First-principles data

With MS-PBEl, we obtain for SnGaPt4 (space group P4/mmm) a volume of 18 Å³/atom.
With r2SCAN-L, we obtain for CuPN2 (space group I-42d) (-1.6% equibiaxial strain in (110)) a volume of 9 Å³/atom.
With PET-OMAD-S+D3(BJ) (machine-learned potential), we obtain for Sn2ZrS3Se3 (space group P3m1) (remark: without LO-TO splitting) a highest zone-center phonon frequency of 333 cm-1.
With PET-OMat-S+D3(BJ) (machine-learned potential), we obtain for Al5Ga2Sb7 (space group R3m) an elastic constant C44 of 25.05 GPa, a Poisson's ratio (Hill average) of 0.270, a Vickers hardness (empirical estimate) of 4.284 GPa, a longitudinal speed of sound in a polycrystal of 4.423 km/s, a transverse speed of sound in a polycrystal of 2.483 km/s and an elastic Debye temperature of 267.6 K.